First-principles data

r²SCAN predicts that Ir3Hf2Sc in P4/mmm, No. 123 has a L* of 75, an a* of 6, a CIE 1976 b* coordinate of 4 and a chroma (C*ab) of 7.